Calculated properties

compound, functional, remark, reaction energy for dissociation at 0 K [eV]
gas-phase dissociation RuCp(CO)2⁻ → Ru(CO)2⁻ + Cp, ωB97M-V//ωB97X-D3(BJ), not checked against measurements, 4.71
gas-phase fragmentation of NbF2Cl⁺ to Cl⁺ and neutral NbF2, ωB97M-V//ωB97X-D3(BJ), not checked against measurements, 9.03
the gas-phase dissociation InMe(OEt)⁻ → InMe + OEt⁻, ωB97M-V//ωB97X-D3(BJ), not checked against measurements, 1.99
the gas-phase dissociation GaH2(OMe)⁺ → GaH2 + OCH3⁺ (rearranged), ωB97M-V//ωB97X-D3(BJ), not checked against measurements, 1.77
gas-phase dissociation InMe(NMe2)⁻ → InMe⁻ + NMe2, ωB97M-V//ωB97X-D3(BJ), not checked against measurements, 2.54
cleavage of free MnI(CO)⁺ into MnI and CO with the charge remaining on MnI, ωB97M-V//ωB97X-D3(BJ), not checked against measurements, 1.09
bond cleavage in isolated AuCl(C2H4)⁻ giving AuCl⁻ + C2H4, ωB97M-V//ωB97X-D3(BJ), not checked against measurements, 0.76
gas-phase reaction OsS3⁻ → OsS2⁻ + S, ωB97M-V//ωB97X-D3(BJ), "not checked against measurements; includes a large, rough spin-orbit shift", 4.35
gas-phase fragmentation of SiH2FI⁺ to H⁺ and neutral SiHFI, ωB97M-V//ωB97X-D3(BJ), not checked against measurements, 7.66
gas-phase dissociation HfCp(OMe)3⁻ → HfCp(OMe)2 + OCH3⁻, ωB97M-V//ωB97X-D3(BJ), not checked against measurements; the ion is at best metastable, 2.56
gas-phase dissociation TeH(tBu)⁺ → Te(tBu)⁺ + H, ωB97M-V//ωB97X-D3(BJ), not checked against measurements, 2.70
WCl2(OH)⁺ formation from gaseous WCl3(OH)⁺ by neutral loss of Cl, ωB97M-V//ωB97X-D3(BJ), not checked against measurements; a ground state's spin is unsure, 3.69